compound; case; theory; remark; result
isolated neutral Be–Ga atom pair; lowest electronic state found, spin-unrestricted; scalar-relativistic r²SCAN; -; "⟨S²⟩ value at R = 0.35 Å 0.76; ⟨S²⟩ value at R = 0.4 Å 0.76; ⟨S²⟩ value at R = 0.45 Å 0.76; ⟨S²⟩ value at R = 0.5 Å 0.76; ⟨S²⟩ value at R = 0.6 Å 0.76; ⟨S²⟩ value at R = 0.7 Å 3.75"
Er-doped m-Hf0.5Zr0.5O2 (P21/c), 18.8 cat% Er, with 4.69% compensating O vacancies; stress-free, one quasi-random Hf13Zr13Er6O61 cell; HSE06 on r²SCAN+rVV10 geometries; "not checked against measurements; 4f levels left out"; calculated bandgap energy (counting any defect levels) 5.19 eV
gaseous SbCl2Br⁺; doublet, cation of: bromodichloroantimony; ωB97X-D3(BJ); -; "Sb(center)–Cl(ligand) distance 2.248 Å; Sb-Br internuclear distance 2.397 Å; angle subtended at Sb by Br and Cl 109 deg; chlorine–antimony–chlorine angle 106 deg"
amorphous SiO2 with a surface OH density of 4.1 nm⁻²; "band of the O-H stretch of hydrogen-bonded OH bonded to Si (the higher in wavenumber of 2 such; one mode per cell) at the reacting site after the step O-H* + SiH3(NiPr2) → O-SiH3* + HNiPr2, 1.5 nm² cell"; r²SCAN+rVV10; "one small patch, and a learned potential made the glass; the product may have lower forms"; "mean internuclear distance r of the bonds taking part in the stretch 0.973 Å; bond-projected interatomic force constant in Cartesian coordinates 44.3 eV/Å²; hydrogen-bonding distance r(H···O) 1.90 Å"
tetragonal (P42/nmc) ZrO2 doped with 12.5 at.% Sn (cation basis); stress-free, one quasi-random Zr28Sn4O64 cell; PBEsol; not checked against measurements; mean optical dielectric constant 5.48
Si0.5Ge0.5(100) with Si–OH and Ge–H on every dimer, alternating sides along the dimer row; "C atom (in CO2; bonded to 2 O, and to Ge of the surface) of reacted CO2 (inserted into a surface Ge-Si bond), coverage 0.82 per nm²"; r²SCAN ΔSCF on r²SCAN+rVV10 geometries; "not checked against measurements; one random arrangement of the alloy; other products may be lower; less sure, as electrons probably drifted into a level that the hole pulls down"; "C 1s core-level shift with respect to C bound to 2 O atoms in gaseous CO2 -5.76 eV; C 1s BE shift due to final-state effects, referenced to C with 2 bonded O neighbors in CO2 vapor -4.52 eV"
CHC on Si-terminated TaSi2(10-12); -; optB88-vdW//rev-vdW-DF2; the same calculation in rev-vdW-DF2 missed its lab check; ΔE_f [CH4(g)/H2(g) reference] 2.11 eV
4H-silicon carbide; C_i-B_C, 4H polytype, charge 0, spin 1/2, on the quasi-cubic site of C, about Cs symmetry, nucleus: Si with 3 C at 1.86 to 1.88 Å and 1 B at 1.90 Å, 2.56 Å from the atom with the most spin; HSE06; "this charge is never the stable one; the isotropic part lacks core polarization"; "smallest-magnitude principal value of the ²⁹Si hyperfine tensor -133 MHz; intermediate-magnitude principal value of the ²⁹Si hyperfine tensor -134 MHz; largest-magnitude principal component of A(²⁹Si) -173 MHz"